[r2SCAN meta-GGA] monoclinic Sc5O7 [C2/m]: formation energy = -3.69 eV/atom
[r²SCAN+rVV10] ZnMnGa4Se8 [P-4]: volume = 24.1 Å³/atom